## RbLuSe₂ (R3̄m), uniaxial strain ∥ [0001]: +3%
DFT (PBE) results
average transverse strain: -0.588 %

## quartz-type AlAsO₄, uniaxial strain ∥ [0001]: +0.8%
DFT (PBE) results
average transverse strain: -0.206 %

## MoFeCo₂P₂ (P6̄2m), uniaxial strain ∥ [0001]: +2%
DFT (PBE) results
average transverse strain: -0.536 %

## Li₄TaCo₃O₈ (R3̄m), uniaxial strain ∥ [0001]: -3%
DFT (PBEsol) results
average transverse strain: 0.631 %

## LuNi₅ (P6/mmm), uniaxial strain ∥ [11̄00]: +1%
DFT (PBE) results
average transverse strain: -0.273 %

## Tl₂SbBi (P4/mmm), uniaxial strain ∥ [001]: -1%
DFT (PBEsol) results
average transverse strain: 0.322 %

## Ta2WRu (P4/mmm), +3% uniaxial strain along [110]
DFT (PBEsol) results
average transverse strain: -0.923 %

## Ti₄AlN₃ MAX phase, uniaxial strain ∥ [0001]: -1.5%
DFT (PBEsol) results
average transverse strain: 0.345 %

## ordered Sn₀.₅Ge₀.₂₅Si₀.₂₅ (R3m), uniaxial strain ∥ [0001]: -3%
DFT-LDA results
average transverse strain: 0.912 %

## Ba₄AlFeNb₂O₁₂ (Amm2), uniaxial strain ∥ [010]: +4.5%
DFT (PBE) results
average transverse strain: -1.413 %

## Si₂CGe (R3m), uniaxial strain ∥ [112̄0]: +0.75%
DFT (PBE) results
average transverse strain: -0.121 %

## SnC3 (P-4m2), +0.8% uniaxial strain along [001]
DFT (PBE) results
average transverse strain: -0.206 %

## YAlO₃ (R32), uniaxial strain ∥ [11̄00]: +2.4%
DFT (PBEsol) results
average transverse strain: -0.816 %

## CuGeSb₂Te₅ (P3m1), uniaxial strain ∥ [11̄00]: -0.5%
rev-vdW-DF2 results
average transverse strain: 0.241 %

## Mg₃H₄O₅ (P3̄m1), uniaxial strain ∥ [11̄00]: +1%
r2SCAN+D3(BJ) results
average transverse strain: -0.196 %

## LaYLu2O6 (Pm), -2% uniaxial strain along [100]
DFT (r2SCAN) results
average transverse strain: 0.530 %

## ordered Si₂.₅Ge₀.₅C₂ (I4̄m2), uniaxial strain ∥ [001]: +0.5%
DFT (r2SCAN) results
average transverse strain: -0.136 %

## Hf₃S₃Te₂Se (P31m), uniaxial strain ∥ [112̄0]: -1%
PBE+D3(BJ) results
average transverse strain: 0.180 %

## HfRhGe (P6̄2m), uniaxial strain ∥ [0001]: -2%
DFT (r2SCAN) results
average transverse strain: 0.809 %

## Co₃Pd₅Ni₂ (P3m1), uniaxial strain ∥ [112̄0]: -1.5%
DFT (PBE) results
average transverse strain: 0.472 %

## HgGeSb₂ (R3m), uniaxial strain ∥ [0001]: -0.8%
DFT (PBEsol) results
average transverse strain: 0.253 %

## ordered LiTa₀.₅Nb₀.₅O₃ (R3), uniaxial strain ∥ [11̄00]: +0.8%
DFT (PBEsol) results
average transverse strain: -0.160 %

## ordered In₀.₄Ga₀.₂Al₀.₄Sb (R3m), uniaxial strain ∥ [11̄00]: -0.5%
DFT (PBE) results
average transverse strain: 0.140 %

## ordered PtS₁.₄Se₀.₆ (P3m1), uniaxial strain ∥ [11̄00]: -1.6%
rev-vdW-DF2 results
average transverse strain: 0.879 %

## Hf₅C₂N₃ (I4/mmm), uniaxial strain ∥ [001]: -1.2%
DFT (PBEsol) results
average transverse strain: 0.180 %

## BaAlGeH (P3m1), uniaxial strain ∥ [0001]: -0.75%
DFT (PBEsol) results
average transverse strain: 0.124 %

## t-Se, uniaxial strain ∥ [112̄0]: -0.75%
PBE+D3(BJ) results
average transverse strain: 0.169 %

## wurtzite Si₀.₅Ge₀.₅, uniaxial strain ∥ [112̄0]: -4.5%
DFT (PBE) results
average transverse strain: 0.772 %

## Ga₂LuAlO₆ (R3), uniaxial strain ∥ [0001]: -1%
DFT (PBE) results
average transverse strain: 0.197 %

## SnGeSi (P3m1), -2.4% uniaxial strain along [0001]
DFT (r2SCAN) results
average transverse strain: 0.485 %

## Cs₆OCl₄ (R3̄c), uniaxial strain ∥ [0001]: +2%
DFT (PBEsol) results
average transverse strain: -0.503 %

## ferroelectric LiNbO₃ (R3c), uniaxial strain ∥ [112̄0]: +0.8%
DFT (PBE) results
average transverse strain: -0.187 %